DFT results

Formula	Symmetry	System	Method	Remark	Volume [Å³/atom]
Ti6CoSe2	P-62m	-	DFT-r2SCAN	-	15.4
TiTaGe2	Pmmm	-	PET-OMat-S (machine-learned potential)	-	16.6
NbCu	P4/mmm	-	DFT-r2SCAN	-	14.8
MgCdZnO3	P3m1	-0.5% biaxial strain in the (0001) plane	DFT-r2SCAN	-	13.2
CaCuPtSi2	I-4m2	-	HSEsol	-	16.5
VRhSb	F-43m	-	optPBE-vdW	-	18.9
AlPTeSe3	P1	-	PBEsol+D3	-	26.2
LiBa2NbO6	Fm-3m	-	DFT-PBEsol	-	13.5
half-Heusler TiPtGe	F-43m	+2% uniaxial strain along [001]	DFT-HSE06	-	17.5
LaYPtCu	Amm2	-	r2SCAN+SOC	-	23.5
LaTaNbPt2	I-4m2	-	DFT-r2SCAN	-	21.5
Zr4CN	Cmmm	-	MS1	-	16.6
Hf3S4Te2	C2/m	+1% biaxial strain in the (100) plane	rVV10	-	27.1
Ti3Mo2Co	P4/mmm	-	EAM (force field)	-	15.8
TiAl3 (titanium trialuminide)	P6_3/mmc	-	DFT-PBEsol	-	15.5
YTeH	P-6m2	-	SevenNet-0+D3(BJ) (machine-learned potential)	-	18.6
W3TiC4	Cmmm	-	DFT-HSE06	-	10.1
Sc4MgAg	P4/mmm	-	DFT-r2SCAN	-	23.0
Cs4Na2Li2TeSe3	Fmm2	at 4.5 GPa	DFT-PBEsol	-	27.3
CaRu2GeP	Fmm2	-	SCAN+rVV10	-	16.7
PdAuZn	Cm	-0.75% biaxial strain in the (001) plane	PET-OMat-S (machine-learned potential)	-	15.7
TiCu2Ni2	I4/mmm	-	DFT-PBEsol	-	11.9
Sn3S4Se2	C2/m	-1.5% uniaxial strain along [010]	HSE06+D3(BJ)	-	22.7
MgAg2Al2	C2/m	at 3 GPa	EAM (force field)	doubtful: it relaxed to a cell whose proportions differ from the given one's by over 8%	17.7